Computed values

crystal & functional & remark & refractive index at 1550 nm \\
\hline
amorphous germanium-selenium (36 at.% Ge and 64 at.% Se) & r2SCAN with HSE06's shift & a learned potential made the glass & 2.561 \\
amorphous gallium-germanium-tellurium-selenium (19 at.% Ga, 25 at.% Ge, 10 at.% Te and 46 at.% Se) & r2SCAN with HSE06's shift & a learned potential made the glass & 3.081 \\
amorphous germanium-antimony-tellurium-sulfur (49 at.% Ge, 9 at.% Sb, 21 at.% Te and 21 at.% S) & r2SCAN with HSE06's shift & a learned potential made the glass & 4.252 \\
amorphous silicon-arsenic-tellurium-sulfur (9 at.% Si, 15 at.% As, 56 at.% Te and 20 at.% S) & r2SCAN with HSE06's shift & a learned potential made the glass & 3.798 \\
amorphous Ge38Si25Te29Se8 & r2SCAN with HSE06's shift & a learned potential made the glass & 4.049 \\
amorphous indium-antimony-tellurium (19 at.% In, 8 at.% Sb and 73 at.% Te) & r2SCAN with HSE06's shift & a learned potential made the glass & 4.564 \\
amorphous germanium-silicon-selenium (43 at.% Ge, 20 at.% Si and 37 at.% Se) & r2SCAN with HSE06's shift & a learned potential made the glass & 3.551 \\
amorphous germanium-antimony-selenium (13 at.% Ge, 5 at.% Sb and 82 at.% Se) & r2SCAN with HSE06's shift & a learned potential made the glass & 2.690 \\
amorphous Ge44Si13S30Te13 & r2SCAN with HSE06's shift & a learned potential made the glass & 3.662 \\
amorphous germanium-arsenic-selenium (25 at.% Ge, 28 at.% As and 47 at.% Se) & r2SCAN with HSE06's shift & a learned potential made the glass & 3.018 \\
amorphous germanium-antimony-tellurium (35 at.% Ge, 6 at.% Sb and 59 at.% Te) & r2SCAN with HSE06's shift & a learned potential made the glass & 4.845 \\
amorphous germanium-silicon-selenium-sulfur (27 at.% Ge, 31 at.% Si, 20 at.% Se and 22 at.% S) & r2SCAN with HSE06's shift & a learned potential made the glass & 2.932 \\